PET-OMat-S (machine-learned potential) run on Co2Pd3Ni4 (001) in C2/m, 11.0 Å film finished: surface energy = 1.94 J/m2
DFT-PBEsol run on In4AlAs3Sb2 (010) in Cm, 8.7 Å film finished: surface energy = 0.50 J/m2
DFT (r2SCAN) run on CaHf2Ir2 (100) in I4/mmm, 8.8 Å film finished: surface energy = 1.66 J/m2
DFT (r2SCAN) run on VRu3Si2 (110) in P4/mmm, 4.1 Å film (remark: doubtful: it includes the strain energy of another functional's geometry) finished: surface energy = 2.16 J/m2
r²SCAN+SOC run on V8Au in I4/mmm, (110) surface, 12.5 Å film (remark: doubtful: it includes the strain energy of another functional's geometry) finished: surface energy = 3.22 J/m2
hybrid DFT (HSE06) run on YZn2Ge2 in Cmcm, (001) surface, 7.9 Å film (remark: doubtful: it includes the strain energy of another functional's geometry) finished: surface energy = 1.09 J/m2
EAM (force field) run on TiMo2Al (110) in F-43m, 11.0 Å film finished: surface energy = 1.53 J/m2
HSEsol run on ZnMoN2 (11-20) in P6_3mc, 4.3 Å film (remark: doubtful: it includes the strain energy of another functional's geometry) finished: surface energy = 2.18 J/m2
GAM run on CsCl-type RhGa (110), 10.6 Å film (remark: doubtful: it includes the strain energy of another functional's geometry) finished: surface energy = 1.51 J/m2
DFT-PBEsol run on AgCu in Cmmm, (001) surface, 9.6 Å film finished: surface energy = 1.45 J/m2
DFT (LDA) run on ordered InP0.5Sb0.5 (010) in P2_1/m, 11.0 Å film (remark: doubtful: it includes the strain energy of another functional's geometry) finished: surface energy = 0.55 J/m2
vdW-DF-cx run on SrNi4P2 (001) in P4_2/mnm, 3.5 Å film (remark: doubtful: it includes the strain energy of another functional's geometry) finished: surface energy = 1.72 J/m2
DFT (r2SCAN) run on CoCuSn4 (11-20) in R-3m, 8.8 Å film finished: surface energy = 0.68 J/m2
EAM (force field) run on AgAl (100) in C2/m, 12.2 Å film finished: surface energy = 0.99 J/m2
hybrid DFT (HSE06) run on Pt5Cu in P4/mmm, (110) surface, 5.8 Å film (remark: doubtful: it includes the strain energy of another functional's geometry) finished: surface energy = 1.98 J/m2
DFT-PBEsol run on Si4CGe3 (100) in I-42m, 7.9 Å film finished: surface energy = 1.38 J/m2
r²SCAN+SOC run on La2AlSi (010) in Amm2, 11.2 Å film finished: surface energy = 1.17 J/m2
DFT (r2SCAN) run on TlCoCl3 in P63/mmc, (10-10) surface, 11.7 Å film (remark: doubtful: the run may have ended in a false, metastable or unconverged electronic or spin state) finished: surface energy = 0.22 J/m2
DFT (r2SCAN) run on Hf2ZnC (11-20) in R-3m, 8.1 Å film finished: surface energy = 2.42 J/m2
r²SCAN+SOC run on CsVSe3 (110) in C222_1, 19.4 Å film (remark: doubtful: it includes the strain energy of another functional's geometry) finished: surface energy = 0.15 J/m2
HISS+SOC run on AuTlS2 (100) in P4/mbm, 7.4 Å film (remark: doubtful: it includes the strain energy of another functional's geometry) finished: surface energy = 0.12 J/m2
SevenNet-0 (machine-learned potential) run on Rb2NaCrF6 in Fm-3m, (110) surface, 11.9 Å film finished: surface energy = 0.39 J/m2
HISS run on NiCu3 (110) in P4/mmm, 7.1 Å film (remark: doubtful: it includes the strain energy of another functional's geometry) finished: surface energy = 1.61 J/m2
PET-OMat-S (machine-learned potential) run on Sc6Ru5Sn (001) in Immm, 6.8 Å film finished: surface energy = 1.92 J/m2
SevenNet-0+D3(BJ) (machine-learned potential) run on AgIBr2 (100) in C2/m, 7.4 Å film finished: surface energy = 0.18 J/m2
hybrid DFT (HSE06) run on VPt3 (0001) in P6_3/mmc, 6.7 Å film (remark: doubtful: it includes the strain energy of another functional's geometry) finished: surface energy = 1.55 J/m2
SevenNet-l3i5 (machine-learned potential) run on Cu2Ge3O8 in C2/m, (110) surface, 9.7 Å film (remark: not the ground state) finished: surface energy = 0.79 J/m2
r²SCAN+D3(BJ) run on HfZr2CN2 (110) in I4/mmm, 6.9 Å film finished: surface energy = 2.00 J/m2
r²SCAN+SOC run on Zr2NbRh (110) in P4/mmm, 4.7 Å film finished: surface energy = 1.73 J/m2
BEEF-vdW run on Ca2NiCuSn4 in Amm2, (010) surface, 10.9 Å film (remark: doubtful: it includes the strain energy of another functional's geometry) finished: surface energy = 0.64 J/m2
DFT (LDA) run on RhPdZnGa (110) in P4mm, 10.7 Å film (remark: doubtful: it includes the strain energy of another functional's geometry) finished: surface energy = 1.59 J/m2
hybrid DFT (HSE06) run on Ti5Au2Al in I4/mmm, (100) surface, 6.0 Å film (remark: doubtful: it includes the strain energy of another functional's geometry) finished: surface energy = 1.82 J/m2